DFT results

Within ωB97M(2)//PBE0-D3(BJ), the gas-phase reaction GaH2(SiMe3) → GaH + SiHMe3 (remark: not checked against measurements) is found to have a single-step barrier height in enthalpy at 298 K of 140.8 kJ mol⁻¹. gaseous InMe2Et (name: ethyldimethylindium) was studied in ωB97M-V without VV10//ωB97X-D3(BJ), where its magnitude of the dipole moment equals 0.16 D. CH$_3$CHCHC(CH$_3$)O* → CH$_3$CCHC(CH$_3$)O* + H* on Al/Ir-terminated IrAl(110) was studied in harmonic transition-state theory on r2SCAN+rVV10//rev-vdW-DF2 (remark: the same calculation in rev-vdW-DF2 missed its lab check on barriers), where its log10 k$_{fwd}$ (s⁻¹) at 200 °C equals 6.5, its log10 k$_{fwd}$ (s⁻¹) at 300 °C equals 7.7, its log10 k$_{fwd}$ (s⁻¹) at 400 °C equals 8.5, its base-10 logarithm of the per-site reverse rate constant in s⁻¹ at 300 °C and unit coverages equals 3.4 and its log10 of the reaction probability per incident gas molecule at 300 °C equals 0.0. The reaction C (adatom) + Ge (top layer) → C (top layer) + Ge (adatom) (an adatom's exchange into the top layer) on clean germanium (001) surface with a 2×1 reconstruction (2.56 nm² slab cell) was studied in r2SCAN+rVV10 (remark: not checked against measurements), where its ΔE‡ (from an intermediate) equals 0.23 eV, its reverse barrier relative to an intermediate state equals 0.82 eV and its overall energy barrier (largest rise from any state to a later one) equals 0.23 eV. The reaction Si (adatom) + Ga (top layer) → Si (top layer) + Ga (adatom) (an adatom's exchange into the top layer) on bare GaSb(110) (1.58 nm² slab cell) was studied in r2SCAN+rVV10 (remark: not checked against measurements), where its ΔE$_{rxn}$ equals -0.68 eV. Within r2SCAN+rVV10, an F atom (bonded to W, and to Al of the surface; F-W 2.07 Å, F-surface Al 1.86 Å; one of 2 alike) of intact adsorbed WF6 on clean (110) surface of NiAl (at a coverage of 1.08/nm²) (remark: partly dissociated, with a bond stretched by over 18%; may be in another magnetic state; at best metastable, as a reacted form is lower) is found to have a height above the topmost non-hydrogen atom of the adsorbate-free surface of 2.0 Å. Within r2SCAN, an In atom (bonded to 5 O; 2.64 Å from the defect) at interstitial H (charge -1; as a hydroxyl; nearest metals In at 2.5 Å, Ga at 2.5 Å, In at 2.6 Å, In at 2.6 Å and In at 2.9 Å) in amorphous In-Ga oxide (In:Ga = 2:1) (remark: not checked against measurements; a learned potential made the glass; it may ionize in a larger cell; metals trap two of the electrons, and in HSE06 such forms are almost never as stable as charge +1; includes a lasting rearrangement of the glass; without the cell's charged background, about 0.2 eV higher per unit of positive charge; with the core hole its sign may differ) is found to have a ΔE$_B$(In 1s, initial state) with respect to the pristine-film In average of -0.38 eV and an initial-state contribution to the In 1s binding energy shift, referenced to the same atom with no defect present of 0.11 eV. An O atom (neighbours Ga at 1.87 Å (which has 4 O), Ga at 1.93 Å (3 O), Zn at 1.96 Å (4 O), In at 2.64 Å (5 O); 2.91 Å from the defect) at an O vacancy (charge +1; the missing O was bonded to 1 In and 2 Ga; nearest metals Ga at 1.8 Å, Ga at 2.3 Å, In at 3.3 Å, In at 3.3 Å and Ga at 3.5 Å) in a-In–Ga–Zn–O with cation ratio In:Ga:Zn = 1:2:1 was studied in HSE06 on r2SCAN geometries (remark: not checked against measurements; a learned potential made the glass; this form is never the stable one in HSE06), where its isotropic component of the ¹⁷O hyperfine tensor equals -80.0 MHz, its principal value of A(¹⁷O) with the smallest magnitude equals -69.0 MHz, its ¹⁷O HFC tensor principal value of intermediate magnitude equals -69.0 MHz and its principal ¹⁷O HFCC (largest in magnitude) equals -101 MHz. Within PBEsol, TiN (space group Fm$\bar{3}$m) (stretched along [100], otherwise unconstrained) (remark: past the first instability in r2SCAN) is found to have a tensile stress (true) at 10% extension of 33.6 GPa, a tensile stress (true) at 12.5% extension of 35.4 GPa, a tensile stress (true) at 15% extension of 35.6 GPa and a tensile stress (true) at 17.5% extension of 34.7 GPa. gaseous SiMeF (name: fluoro(methyl)silicon) was studied in PBE0-D3(BJ)//ωB97X-D3(BJ) (remark: not checked against measurements), where its vertical ionization energy equals 8.95 eV, its adiabatic ionization potential equals 8.64 eV, its VEA equals 0.40 eV and its negative-ion vertical detachment energy equals 0.62 eV. the gas-phase reaction Al(C2H5)Cl2 → AlHCl2 + C2H4 was studied in RPBE//PBE0-D3(BJ) (remark: the same calculation in ωB97M-V missed its lab check on main-group barriers), where its activation enthalpy of an individual reaction step at 298 K equals 141.7 kJ mol⁻¹. the C54 TiSi2(001) / one sheet of h-BN / C54 TiSi2(001) junction (listed from the bottom up, matched at 1:4:1 surface cells, strained by up to 2.8%, each crystal's close-packed rows turned from the last one's by 29° then 29°, with a the shortest axis and c the longest, taking the sheet's zigzag rows) was studied in LAK + Landauer transport (remark: the same calculation in r2SCAN missed its lab check on sharp joins of pure metals; an idealized interface), where its specific resistance equals 8.53 fΩ m², its mean electron reflection probability equals 81.3 % and its Landauer G/A equals 0.09530 ×10¹⁵ S/m². Pca2₁ HfO$_2$ with 18.8% Cr on cation sites, compensated by vacancies on 4.69% of O sites (σ = 0, single SQS configuration, Hf$_{26}$Cr$_6$O$_{61}$) was studied in HSE06, where its average clamped static dielectric constant equals 20.9, its ε$_{11}$^S (static, a = long axis) equals 18.6, its strain-clamped static dielectric constant ε$_{bb}$ equals 20.7 and its static relative permittivity ε$_r$ along the polar c-axis at constant strain equals 23.3. the aqueous conversion of [Cu(C2H3N)(H2O)5]²⁺ (octahedral, doublet, ligand bound by 1 N) to [Cu(C2H3N)(H2O)4]²⁺ (square pyramidal, doublet, ligand bound by 1 N) (balanced by liquid water; ligand, in any protonation state: acetonitrile) was studied in LC-ωPBE-D3(BJ)/SMD//B3LYP-D4 with no outer waters (remark: not checked against measurements), where its change in standard Gibbs free energy at 25 °C equals 0.1 kJ mol⁻¹. an Al atom inserted into amorphous AlN (average of the lowest-energy sites of the cells) was studied in HSE06 on r2SCAN geometries (remark: not checked against measurements; a learned potential made the glass; an electronic state is unsure; a charge between them is left out, as it didn't stay on the guest), where its E(3+/+) - E$_{VBM}$ equals 1.93 eV. gaseous VCl3(NHtBu) was studied in PBE0-D3(BJ), where its coordination bond length V-Cl, central atom to ligand equals 2.154 Å, its coordination bond length V-N, central atom to ligand equals 1.783 Å, its central V atomic charge from intrinsic atomic orbitals equals 1.20 e and its net Bader charge on the V center equals 1.89 e. the aqueous cleavage of the Si-O bond of Si(OSiH3)3-OSiH3 (a cluster model of SiO2) by H3PO4 (3 further explicit waters, etchant at 1 mol/L, associative path) was studied in ωB97M-V/SMD//B3LYP-D4 (remark: this method missed its lab check), where its overall free-energy barrier ΔG‡ (25 °C, largest climb from the reactants or any earlier minimum) equals 76.4 kJ mol⁻¹, its log₁₀(k$_{TST}$/s⁻¹) per bond (25 °C, [etchant] = 1 M) equals -0.6 and its log10 of the bimolecular Eyring rate constant per bond (L mol⁻¹ s⁻¹, 25 °C, dilute limit) equals -0.6. Within HSE06, a substitutional Cr impurity at the Ga site in beta-Ga$_2$O$_3$ (Ga site surrounded by 6 O atoms averaging 2.00 Å away, m$_{tot}$(q = +1) = 2 μB, m$_{tot}$(q = 0) = 3 μB) (remark: such values missed their lab check) is found to have a lattice relaxation energy in charge state +1, starting from the relaxed structure of charge state 0 of 0.92 eV, a Huang-Rhys parameter for charge state +1, from the relaxed geometry of charge state 0 of 15, an effective harmonic phonon energy of the q = +1 potential energy curve in the +1/0 configuration coordinate diagram of 56 meV, a lattice relaxation energy in charge state 0, starting from the relaxed structure of charge state +1 of 0.97 eV, a Huang-Rhys parameter for charge state 0, from the relaxed geometry of charge state +1 of 16 and an effective harmonic phonon energy of the q = 0 potential energy curve in the +1/0 configuration coordinate diagram of 56 meV. F on O's site in amorphous InGaZnO4 (at an O site originally bonded to Ga at 1.86 Å, Ga at 1.90 Å, Zn at 2.06 Å, In at 2.29 Å) was studied in HISS (remark: a learned potential made the glass; not checked against measurements; one site in one model; the ion has left its site, so it's more like an interstitial near a neutral vacancy), where its E$_{CBM}$ - E(+/-) equals -0.42 eV. Within r2SCAN + T-matrix and Boltzmann transport, Br on Si's site in diamond cubic Si (space group Fd-3m) (charge +1, no free-carrier scattering, 1e20 defects/cm³) (remark: this method missed its lab check on dopants that give free carriers; rough, as its electronic state depends on the k-points) is found to have a phonon thermal conductivity at 300 K with mean free paths limited to 20 nm by boundary scattering of 12.9 W/(m·K), a phonon thermal conductivity at 300 K with mean free paths limited to 100 nm by boundary scattering of 23.1 W/(m·K) and a phonon thermal conductivity at 300 K with mean free paths limited to 1000 nm by boundary scattering of 32.8 W/(m·K). Within scalar-relativistic CCSD(T), an isolated pair of neutral Zr and Cs atoms (lowest electronic state found, relative to the separate atoms) (remark: not checked against measurements) is found to have an interaction potential at an internuclear distance of 3 Å of -0.219 eV. the step MoCl$_5$* + Si* → MoCl$_4$* + SiCl* on Mo(110) with a preadsorbed Si coverage of 10.7 nm⁻² (simulation cell of 1.12 nm² in the surface plane) was studied in optB88-vdW//rev-vdW-DF2 (remark: the same calculation in rev-vdW-DF2 missed its lab check on clean surfaces' barriers; an adsorbed state may be short-lived; it may split as it lands; the saddle has no imaginary mode on a rigid slab; the barrier may be too low, as DFT didn't follow the whole path; DFT didn't follow the whole path), where its activation barrier with respect to the separately adsorbed reactants equals 0.44 eV. the gas-phase dissociation SH(OMe) → S(OMe) + H was studied in r2SCAN-D4//ωB97X-D3(BJ) (remark: not checked against measurements), where its energy required to break the bond at T = 0 K equals 3.14 eV. Within ωB97M-V/C-PCM//B3LYP-D4, H$_3$PO$_4$-assisted hydrolysis of the Si–N bond in the silicon nitride cluster model Si(NHSiH$_3$)(NH$_2$)$_2$-NHSiH$_3$ in aqueous solution (3 extra explicit H2O, [etchant] = 1 M, associative pathway) (remark: this method missed its lab check) is found to have a G(reactant complex) − G(separated reactants) at 25 °C of -7.8 kJ mol⁻¹, a Gibbs energy of activation Δ‡G for TS1 measured from the isolated reactants (formation of the Si-O bond, 25 °C) of 23.6 kJ mol⁻¹, a ΔG for forming the first intermediate, an adduct, from the separate reactants at 25 °C of 6.4 kJ mol⁻¹, a Gibbs free energy change from the isolated reactants to the second transition state (hydrogen transfer) at 25 °C of 30.2 kJ mol⁻¹, a relative Gibbs energy of the adduct INT2 (25 °C, separated reactants as zero) of 27.9 kJ mol⁻¹ and a ΔG(INT3, adduct) vs. separated reactants at 25 °C of -39.1 kJ mol⁻¹. Within HSE06 ΔSCF on r2SCAN geometries, an In atom (with a share of the trapped electrons; neighbours O at 2.14, 2.18 and 2.31 Å; nearest metal Ga at 2.70 Å; 3.66 Å from the defect) at interstitial H (charge -1; as a hydroxyl; nearest metals In at 2.6 Å, In at 2.8 Å, Ga at 2.9 Å, Ga at 3.0 Å and Ga at 3.4 Å) in amorphous In-Ga oxide (In:Ga = 1:2) (remark: not checked against measurements; a learned potential made the glass; metals trap two of the electrons, and in HSE06 such forms are almost never as stable as charge +1; without the cell's charged background, about 0.2 eV higher per unit of positive charge) is found to have an E$_B$(In 3d) − ⟨E$_B$(In 3d, defect-free film)⟩ of 0.29 eV. an O vacancy near the interface of monoclinic HfO$_2$ with its (001) face on amorphous SiO$_2$ (a-SiO$_2$ side, 4.6 Å from interface 2, site with 2 Si nearest neighbors) was studied in HISS (remark: one site in one model; a metastable level in HSE06; the same calculation in HSE06 missed its lab check), where its E$_t$ − E$_V$ (+1/0, m-HfO$_2$) equals 1.67 eV. An O atom (bonded to 2 Si of the surface) of reacted RuO4 (split into O3Ru (on Ni and Si) and O (on Si)) on pristine (010) facet of Pnma NiSi (smallest lattice constant b) (at a coverage of 0.89/nm²) was studied in r2SCAN+rVV10 (remark: the thin slab distorts; the surface is metastable, as it has a lower form; other products may be lower), where its O–Si(surf) bond length equals 1.69 Å and its height above the topmost non-hydrogen atom of the adsorbate-free surface equals 1.4 Å. Within RPBE//rev-vdW-DF2, a (110)-oriented surface of Mo$_3$Al (space group Pm$\bar{3}$n) (outer planes as cut: Al2/Mo2/Mo2/Mo2 at depths of 0.0/0.9/1.8/2.6 Å) (remark: not checked against measurements) is found to have a work function Φ of 4.11 eV. Within PBE0-D3(BJ)//ωB97X-D3(BJ), the gas-phase dissociative electron attachment e⁻ + Sn(SH)3 → Sn(SH)2⁻ + SH (remark: not checked against measurements) is found to have a thermochemical reaction threshold ΔE(0 K) of 0.16 eV. Within r2SCAN+rVV10, benzene adsorbed on fluorinated monoclinic HfO2(-111), with 18.3 F per nm² (molecular adsorption, coverage 0.76 nm⁻²) (remark: the surface is metastable, as it has a lower form) is found to have a shortest non-bonded adsorbate C to surface Hf distance of 3.88 Å. gaseous Hf(CF3)(OMe)3 (name: trimethoxo(trifluoromethyl)hafnium) was studied in r2SCAN-D4//ωB97X-D3(BJ) (remark: not checked against measurements), where its vertical ionization energy equals 9.14 eV and its first adiabatic ionization energy (cation relaxes to a rearranged structure) equals 8.53 eV. Within PBE0-D3(BJ)//ωB97X-D3(BJ), gaseous FeCl2(CO)2⁺ (sextet, cation of: dicarbonyldichloroiron) (remark: a ground state's spin is unsure) is found to have a change in electronic energy from sextet to quartet of 0.17 eV.